formula	case	functional	remark	lattice constant a [Å]	mean distance to the nearest neighbour [Å]	height between the outermost atoms [Å]
Sr₂MnO₄	(001) surface slab, film thickness ~12 Å	PBE	not the ground state	3.836	2.112	10.19